Calculated properties

[transition-state theory on HSE06-D3(BJ)//r²SCAN+rVV10] amorphous SiO2 with 4.1 OH per 100 Å² of surface, reaction Co(CO)3(NO) → Co(CO)2(NO)* + CO at a full inhibitor layer of (dimethylamino)trimethylsilane (bound by SiMe3(NMe2) + H* → SiC3H9* + C2H7N; 2.8 per nm²), less one molecule per cell,, 1.45 nm² cell, gas at 10 Pa (remark: not checked against measurements; from a constrained structure, not a true saddle; its electronic state is in doubt; one patch of a glass that a learned potential made; the slab has a lower form; with estimated vibrations): log10 of the net rate per site in s⁻¹, ignoring competing reactions (150 °C) = -9.3, log10 of the net rate per site in s⁻¹, ignoring competing reactions (250 °C) = -7.4, log10 of the net rate per site in s⁻¹, ignoring competing reactions (350 °C) = -6.1
[transition-state theory on ωB97M-V//r²SCAN+rVV10] bare amorphous HfO2, reaction [C6H6N]* + Ru(tmm)(CO)3 → [C6H6N]Ru(tmm)(CO)2* + CO (Ru(tmm)(CO)3 = tricarbonyl(trimethylenemethane)ruthenium) at a full inhibitor layer of aniline (bound by aniline → C6H6N* + H*; 1.7 per nm²), 1.19 nm² cell, gas at 10 Pa (remark: not checked against measurements; an unconfirmed saddle; one patch of a glass that a learned potential made; with estimated vibrations): log10 of the net rate per site in s⁻¹, ignoring competing reactions (150 °C) = -16.6, log10 of the net rate per site in s⁻¹, ignoring competing reactions (250 °C) = -13.6, log10 of the net rate per site in s⁻¹, ignoring competing reactions (350 °C) = -11.6
[transition-state theory on optB88-vdW//r²SCAN+rVV10] bare Cu(111), reaction Hf(MeCp)2Me2 → Hf(MeCp)Me2* + MeCp* (Hf(MeCp)2Me2 = dimethylbis(methylcyclopentadienyl)hafnium), 1.48 nm² cell, gas at 10 Pa (remark: r2SCAN+rVV10 missed its lab check on sticking probabilities; the product can fall back, so it assumes a further step that takes 1 s; the saddle may be that of another motion; with estimated vibrations): log10 of the net rate per site in s⁻¹, ignoring competing reactions (150 °C) = -8.1, log10 of the net rate per site in s⁻¹, ignoring competing reactions (250 °C) = -7.2, log10 of the net rate per site in s⁻¹, ignoring competing reactions (350 °C) = -8.0, log10 of the net rate per site in s⁻¹, ignoring competing reactions (450 °C) = -8.8
[transition-state theory on r²SCAN+rVV10] bare W(110), reaction [C4H9S]* + MoF6 → F* + [C4H9S]MoF5* at a full inhibitor layer of butanethiol (bound by BuSH → C4H9S* + ½ H2; 6.1 per nm²), 1.48 nm² cell, gas at 10 Pa (remark: not checked against measurements; each molecule is taken to wait as the bound ion; from a constrained structure, not a true saddle; the adsorbed precursor is ionized, so this holds only at about one per cell; the product can fall back, so it assumes a further step that takes 1 s; the top may be a constrained point on the way into the layer; with estimated vibrations): log10 of the net rate per site in s⁻¹, ignoring competing reactions (250 °C) = -8.3, log10 of the net rate per site in s⁻¹, ignoring competing reactions (400 °C) = -6.7, log10 of the net rate per site in s⁻¹, ignoring competing reactions (550 °C) = -7.4
[transition-state theory on rev-vdW-DF2//r²SCAN+rVV10] bare TiN(100), reaction C2H5* + H2 → C2H6 + H* at a full inhibitor layer of iodoethane (bound by EtI → C2H5* + I*; 1.7 per nm²), 1.78 nm² cell, gas at 10 Pa (remark: r2SCAN+rVV10 missed its lab check on layers' densities and losses; the loss may only thin the layer): log10 of the net rate per site in s⁻¹, ignoring competing reactions (150 °C) = -3.4, log10 of the net rate per site in s⁻¹, ignoring competing reactions (250 °C) = -2.4, log10 of the net rate per site in s⁻¹, ignoring competing reactions (350 °C) = -1.6, log10 of the net rate per site in s⁻¹, ignoring competing reactions (450 °C) = -1.1
[transition-state theory on r²SCAN+rVV10] bare Ru(0001) surface, reaction HfCl4 → HfCl3* + Cl* at a full inhibitor layer of 1,2-ethanedithiol (bound by ethanedithiol → C2H5S2* + ½ H2; 3.2 per nm²), less one molecule per cell,, 1.57 nm² cell, gas at 10 Pa (remark: not checked against measurements; from a constrained structure, not a true saddle; the product can fall back, so it assumes a further step that takes 1 s; with estimated vibrations): log10 of the net rate per site in s⁻¹, ignoring competing reactions (150 °C) = 2.0, log10 of the net rate per site in s⁻¹, ignoring competing reactions (250 °C) = 1.7, log10 of the net rate per site in s⁻¹, ignoring competing reactions (350 °C) = 1.5